Calculated properties

NiIr2Fe in #123 | PET-OMat-S (machine-learned potential) (remark: not the ground state) | lowest ω_opt(Γ) (< 0 if imaginary) 116.7 cm^-1
Y2TaNbO8 in C2, +0.75% biaxial strain in the (010) plane | PBE | a 7.099 angstrom | unit-cell parameter b 10.99 angstrom | cell length c 5.132 angstrom | crystal density 6.372 g/cm³ | mean distance to the closest neighbouring atom 1.969 angstrom | smallest first-neighbour distance of niobium 1.848 angstrom